First-principles data

4H-SiC(000-1) terminated by one H per top-layer C atom, after adsorption of 12.2 H nm⁻², cell area 0.98 nm² by r2SCAN+rVV10 (remark: a rebuilt layer, which a real surface needn't reach; from a provisional projection; on the hexagonally stacked one of this polytype's two terraces) → initial mean ICOHP of the Si–C back bonds that survive modification, for surface Si that ends up lifted and bonded to 3 added H -7.27 eV, ICOHP on the modified surface averaged over the intact backbonds to C neighbors of a raised surface Si bearing 3 added H -6.64 eV